ordered Mg₀.₆Zn₀.₂Hg₀.₂S₀.₂Te₀.₈ (Cm, no. 8); HSE06; computed energy gap: 1.0 eV
ScPdGa (P6̄m2, no. 187), (112̄0) slab, 13.1 Å thick film; HSEsol; computed energy gap: 0.0 eV